Simulation summary

Formula	Symmetry	Case	Method	Remark	Result
clean 2×1-reconstructed Si(001) surface	-	band of the antisymmetric Si-H stretch of SiH2 bonded to two Si (one mode per cell) at the reacting site after the step SiH2(g) → SiH2* (at the two atoms of one dimer (bare Si and bare Si)), cell covering 2.4 square nanometres	DFT (PBEsol)	not checked against measurements; the product may have lower forms	out-of-plane IR intensity per cell 0.0 km/mol
gas-phase electron-impact dissociative ionization SF5 + e⁻ → F⁺ + SF4 + 2e⁻	-	-	ωB97M-V//ωB97X-D3(BJ)	not checked against measurements	thermochemical reaction threshold ΔE(0 K) 19.02 eV
nitrogen incorporated in place of oxygen in an amorphous oxide of In, Ga and Zn in the atomic ratio 2:2:1	-	O site originally coordinated by two Ga at 1.83 and 1.99 Å and one In at 2.14 Å	r2SCAN meta-GGA	a learned potential made the glass; not checked against measurements, and a related check on crystals missed; the RPA puts such levels lower in energy; one site in one model	charge-state transition level (+/−) under the CBM 0.71 eV
monolayer H-WTe2 on a polar monolayer of α-In2Se3	-	2×2 on √3×√3 cells, rotated by 30°, the polar layer strained to fit, the polar layer's dipole away from H-WTe2, which lies on its sixfold side	rev-vdW-DF2	not checked against measurements; rough, as the gap is nearly or fully closed	VBM relative to the vacuum level above -4.920 eV; EC − E_vac,top -5.082 eV
wurtzite-type AlN with scandium substituted on 41.7% of the cation sites	-	(0001) film, equibiaxial strain -3%, one SQS realization (Al28Sc20N48), lowest unconstrained path found for polarization switching in 48 f.u.	HSE06 on r2SCAN+rVV10 geometries	not checked against measurements	polarization switching barrier 59.6 meV per formula unit
Σ3 (112)[1-10] symmetric tilt grain boundary in bcc Fe	-	-	r2SCAN meta-GGA	not checked against measurements; r2SCAN probably overstates its magnetism	work of separation into two free surfaces 4.91 J m⁻²
AlN(10-10) surface with one NH2 on every surface Al atom and one H on every surface N atom	-	etch step *Al + *NH2 + HF(g) → *Al-F + NH3(g) (HF turning NH2 into NH3), computational cell spanning 0.93 nm² in the surface plane	r2SCAN+rVV10	not checked against measurements	energy of reaction for infinitely separated reactants and products -1.44 eV; reaction energy from separated reactants to adsorbed products -1.85 eV; desorption energy of the gas-phase product 0.41 eV
β-Si3N4	#176	nearest-neighbor Mg_Si–H_i pair, charge 0, Cs symmetry, further mode above the host's phonon bands: the 2nd highest of 2, largest on an N with 2 Si and 1 Mg as neighbours	r2SCAN meta-GGA	-	harmonic frequency 1182 cm-1
lanthanum-doped ZrO2, monoclinic P21/c polymorph, 6.25% cation-site substitution, 1.56% of O sites vacant as compensation	-	+1% biaxial strain relative to the polar phase's (001) plane, lowest-energy orientation for this phase, one Zr30La2O63 SQS cell	r2SCAN+rVV10	-	Bader charge of La (average) 2.14 e; Bader charge of Zr (average) 2.68 e; Bader charge of O (average) -1.34 e
amorphous In2O3	-	O atom (bonded to 3 In; to 4 In without the defect; 2.76 Å from the defect) at an O vacancy holding one H (charge +1; as H on metal; the missing O was bonded to 4 In; nearest metals In at 1.9 Å, In at 2.2 Å, In at 2.3 Å, In at 2.5 Å and In at 3.7 Å)	r2SCAN meta-GGA	such values missed their lab check; a learned potential made the glass; the sign means little, as η is near 1	¹⁷O C_Q -3.71 MHz; electric field gradient asymmetry parameter 1
amorphous indium gallium zinc oxide with an atomic ratio of In:Ga:Zn = 1:2:1	-	Ga atom (neighbours O at 1.80, 1.83, 1.87 and 1.96 Å; nearest metal Ga at 2.96 Å; 2.59 Å from the defect) at interstitial H (charge 0; as H on metal; nearest metals Zn at 1.6 Å, Ga at 2.6 Å, Zn at 3.2 Å, Ga at 3.4 Å and In at 3.4 Å)	r2SCAN meta-GGA	a learned potential made the glass; the structure isn't a minimum in HSE06; this method's Ga and In couplings were 30 to 70% too small in two measured radicals; the isotropic part lacks core polarization; this form is never the stable one in HSE06	isotropic hyperfine parameter for ⁶⁹Ga -18.0 MHz; ⁶⁹Ga principal hyperfine coupling (smallest in magnitude) -17.6 MHz; ⁶⁹Ga hyperfine principal value (intermediate in magnitude) -17.9 MHz; largest-magnitude principal component of the gallium-69 hyperfine interaction -18.4 MHz
dissociative electron capture by gaseous CrO(OH) to give Cr(OH)⁻ and atomic oxygen	-	-	PBE0-D3(BJ)//ωB97X-D3(BJ)	not checked against measurements	thermochemical reaction threshold ΔE(0 K) 4.47 eV
ordered Hf0.5Zr0.5O2	#7	point defect Au_i, ordered alloy, at the energy minimum of the migration path	r2SCAN meta-GGA	depends on the cell's size; a rival form or path lies close; not checked against measurements	lowest eigenvalue of the elastic dipole tensor in charge state +3, with the Fermi level at the VBM (positive for lattice expansion) 23.2 eV; intermediate principal value of the elastic dipole tensor (positive = expansive) for charge state +3, Fermi level at the VBM 25.9 eV; largest eigenvalue of the defect force-dipole tensor at charge +3, with the Fermi level at the valence band edge (positive when the defect expands the lattice) 47.7 eV
gaseous TaCl5	-	name: tantalum pentachloride	CCSD(T)//ωB97X-D3(BJ)	not checked against measurements	vertical ionization potential 11.32 eV; adiabatic IE 10.32 eV; E(neutral) − E(anion) with both at the neutral equilibrium geometry 2.31 eV; adiabatic electron affinity (AEA) 2.59 eV; anion vertical detachment energy 2.81 eV
dehydrated amorphous SiO2 with strained, exposed Si sites and 1.4 free OH/nm²	-	C atom (in CHO2; bonded to H and 2 O) of reacted HCOOH (split into CHO2 (on Si) and H (on O)), adsorption density 0.69 nm⁻²	HSE06 ΔSCF on r2SCAN+rVV10 geometries	its lab check passed, but had no case like this; one small patch, and a learned potential made the glass; the surface is metastable, as it has a lower form; other products may be lower; less sure, as electrons probably drifted into a level that the hole pulls down	C 1s XPS peak position on a binding-energy scale zeroed at the adsorbate-free surface's vacuum level and calibrated with one measured line 295.80 eV
single gas-phase pair of neutral Mg and Tc atoms	-	lowest state found, impact parameter b = 0, vs. Ecm	scalar-relativistic ωB97M-V	not checked against measurements	closest-approach distance at 1000 eV 0.503 Å; closest-approach distance at 3000 eV 0.3321 Å